Calculated properties

compound	symmetry	theory	net magnetization [Bohr magnetons per atom]
Lu2CoAl3	P63/mmc	r²SCAN	0.0
La2Fe2Co12Cu3	R3m	r²SCAN	1.3